Q: What does SevenNet-0 (machine-learned potential) give for CdHgZnS$_{3}$ (space group P3m1)?
A: The lowest optical phonon at the zone centre (negative if imaginary) is 31.24 cm⁻¹.

Q: What does DFT-r2SCAN give for titanium orthosilicate (TiSiO$_{4}$) (space group C2) (remark: doubtful)?
A: The mean electron effective mass is 6.44 electron masses.